Calculated properties

Task: estimate the PBEsol ΔSCF on r²SCAN+rVV10 geometries result for an O atom (bonded to H and O, and to Hf of the surface; donating an H bond to F) of intact adsorbed H2O2 on F-terminated m-HfO2(-111) (18.3 F nm⁻²) (adsorbate coverage of 0.76 per nm²) (remark: its lab check passed, but had no case like this; the surface is metastable, as it has a lower form; a bond of the surface opens; less sure, as electrons probably drifted into a level that the hole pulls down).
Answer: O 1s core ionization energy (relative to the vacuum level of the surface with no adsorbate, calibrated using one experimental peak) 541.46 eV and EB(O 1s) − EB(substrate O 1s) 3.63 eV

Q: What does PBEsol ΔSCF on r²SCAN+rVV10 geometries give for a surface O atom (bonded to 2 Si, and to Mo of the adsorbate; 2.0 Å below the adsorbate-free surface's top heavy atom) beside reacted Mo(NMe2)4 (inserted into a surface Si-O bond) on amorphous SiO2 with 4.1 F atoms/nm² (adsorbate coverage of 0.69 per nm²) (remark: its lab check passed, but had no case like this; one small patch, and a learned potential made the glass; the surface is metastable, as it has a lower form; other products may be lower)?
A: The O 1s core ionization energy (relative to the vacuum level of the surface with no adsorbate, calibrated using one experimental peak) is 538.52 eV and the EB(O 1s) − EB(substrate O 1s) is -0.26 eV.

Q: What does r²SCAN ΔSCF on r²SCAN+rVV10 geometries give for an O atom (bonded to C and Si, and to Al of the surface) of intact adsorbed Si(OEt)4 on amorphous Al2O3 surface with OH at an areal density of 7.2 nm⁻² (adsorbate coverage of 0.45 per nm²) (remark: its lab check passed, but had no case like this; one small patch, and a learned potential made the glass; the surface is metastable, as it has a lower form)?
A: The O 1s core ionization energy (relative to the vacuum level of the surface with no adsorbate, calibrated using one experimental peak) is 538.61 eV, the EB(O 1s) − EB(substrate O 1s) is 2.58 eV, the initial-state term of ΔEB(O 1s) relative to the substrate line is 2.25 eV and the O 1s XPS shift due to final-state effects, measured from the substrate's own peak is 0.33 eV.

Task: estimate the PBEsol ΔSCF on r²SCAN+rVV10 geometries result for a surface O atom (bonded to H and Zn, and to Si of the adsorbate; donating an H bond to O; 0.7 Å above the adsorbate-free surface's top heavy atom) beside intact adsorbed SiH4 on (0001) face of wurtzite-structure ZnO after hydroxylation, carrying 5.6 OH bridges per nm² (adsorbate coverage of 0.92 per nm²) (remark: its lab check passed, but had no case like this; the slab has an unscreened polarization field; the slab's own field lowers the top's lines by roughly 0.2 eV against the substrate's; at best metastable, as a reacted form is lower; a bond of the surface opens).
Answer: O 1s core ionization energy (relative to the vacuum level of the surface with no adsorbate, calibrated using one experimental peak) 535.13 eV and EB(O 1s) − EB(substrate O 1s) 1.60 eV